{"compound": "wurtzite AlN", "space_group": "P63mc", "system": "Sc on Al's site next to Ti on Al's site, charge 0, spin 1/2, about Cs symmetry, nucleus: Ti with 4 N at 1.96 to 2.04 Å, part of the defect and with the most spin", "method": "PBEsol on HSE06 geometries", "remark": "transition-metal guests' couplings missed their lab check; much of the isotropic part may be the PAW potential's error; the orbital term is left out, and may be large", "isotropic hyperfine parameter a for ⁴⁷Ti [MHz]": 24.7}
{"compound": "rutile TiO2", "space_group": "P42/mnm", "system": "Tc on Ti's site, charge 0, spin 3/2, about D2h symmetry, nucleus: Ti with 6 O at 1.93 to 2.00 Å, 3.57 Å from the atom with the most spin, mean of 4 alike", "method": "r²SCAN on HSE06 geometries", "remark": "hardly checked against measurements for such a metal; in a test radical the isotropic part was over 25% off the all-electron value", "isotropic hyperfine parameter a for ⁴⁷Ti [MHz]": -0.39, "⁴⁷Ti anisotropic hyperfine coupling b (A∥ = a + 2b) [MHz]": -0.19}